{"compound": "Sn2PtRuTa2", "space_group": "I-42d", "method": "r²SCAN", "band gap Eg neglecting spin-orbit coupling (r2SCAN) [eV]": 1.05}
{"compound": "Laves phase U2Fe3Ge", "space_group": "P63/mmc", "method": "r²SCAN", "interband ε2 at 3 eV": 19, "interband ε2 at 5 eV": 12}